{"formula": "Ge hopping along Si³⁺-O-Ge(for Si⁴⁺) at a Si(110)/SiO2 interface, model C (across 13: Si-O-Si 136°) at -6.0% strain", "xc": "PET-MAD (a learned potential)", "defect formation energy relative to the atom in c-Si [eV]": 3.66, "hop reaction energy (EFS − EIS) [eV]": -1.60}
{"formula": "Si hopping along Si³⁺-Si³⁺-O at a Si(110)/SiO2 interface, model H (entry 10: Si-Si 2.32 Å, Si-O-Si 122°) at +4.0% strain", "xc": "r2SCAN (CP2K, on a learned potential's structure)", "defect formation energy relative to the atom in c-Si [eV]": 3.28, "hop reaction energy (EFS − EIS) [eV]": -0.136}